Simulation summary

When tetragonal SnZrPbSrO₆ (I4̄) is calculated with DFT-PBEsol, the ΔEf is -2.47 eV/atom.

When hexagonal Pt₃Cu₅ (P6̄m2) is calculated with DFT-PBEsol, the ΔEf is 0.10 eV/atom.

We ran DFT-PBE on monoclinic Al₂ScLaO₆ (P2₁/c) and found that its ΔEf is -3.06 eV/atom.

When orthorhombic NbTaO₅ (Pmmm) is calculated with SevenNet-l3i5 (machine-learned potential), the ΔEf is -2.68 eV/atom.

When trigonal Mo₂S₃Te (P3m1) is calculated with r2SCAN+rVV10, the ΔEf is -0.81 eV/atom.

We ran DFT-PBE on CdSn3S4 (R-3m) and found that its ΔEf is -0.42 eV/atom.

We ran PBE+U on rhombohedral VSr₃BaO₆ (R3̄c) and found that its ΔEf is -2.91 eV/atom.

We ran DFT-r2SCAN on TlSbI4 (Cmmm) (remark: doubtful: it includes the strain energy of another functional's geometry) and found that its ΔEf is -0.60 eV/atom.

We ran DFT-PBEsol on hexagonal Ru₃YSi₂ (P6/mmm) and found that its ΔEf is -0.67 eV/atom.

When orthorhombic NiNbP (Pnma) is calculated with DFT-PBE, the ΔEf is -0.85 eV/atom.

When MgO (Fm-3m) is calculated with DFT (LDA) (remark: doubtful: it includes the strain energy of another functional's geometry), the ΔEf is -3.07 eV/atom. Measurements on it find a formation enthalpy of -601.6 kJ/mol (298 K, microcrystal).

When monoclinic NbAlP₂I₂ (P2/m) is calculated with PBE+D3(BJ), the ΔEf is -0.26 eV/atom.